Simulation summary

According to r²SCAN, ScTiAs (I4/mmm) has a theoretical density of 5.19 g/cc, an energy relative to the most stable decomposition products of 11 meV/atom, a cohesive energy of the solid of 4.97 eV per atom and a density of states at the Fermi energy of 0.55 per eV per atom.
At the r²SCAN level, Lu2WO6 (P2/c) shows a theoretical density of 9.75 g/cc, an energy relative to the most stable decomposition products of -48 meV/atom and a cohesive energy of the solid of 7.02 eV per atom.
At the r²SCAN level, ordered BaZr0.75Ti0.25O3 (P4/mmm) shows a theoretical density of 6.14 g/cc, an energy relative to the most stable decomposition products of 12 meV/atom and a cohesive energy of the solid of 6.74 eV per atom.
According to r²SCAN+rVV10, tetradymite-type Bi2TeSe2 has a theoretical density of 7.55 g/cc, an energy relative to the most stable decomposition products of 41 meV/atom and a cohesive energy of the solid of 2.95 eV per atom. In the lab, Bi2TeSe2 (R-3m) shows a density of 7.94 g/cm³ (tetradymite structure, from X-ray cell).